Within HSE06, ordered Cd0.25Zn0.75Se0.5S0.5 (space group No. 115) is found to have a calculated E_g^dir of 2.28 eV, a crystal density of 4.83 g/cm3 and a decomposition energy (negative if stable) of 28 meV per atom.
CuZn2AlS4 (space group No. 121) was studied in HSE06, where its calculated E_g^dir equals 3.02 eV, its crystal density equals 3.76 g/cm3 and its decomposition energy (negative if stable) equals 1 meV per atom.
Within r²SCANh, (OF2)(PF5) (space group No. 1) is found to have a calculated E_g^dir of 5.78 eV, a crystal density of 2.18 g/cm3 and a decomposition energy (negative if stable) of 37 meV per atom.
CuMg2ScTe4 (space group I-42m) was studied in r²SCAN+rVV10, where its calculated E_g^dir equals 1.95 eV.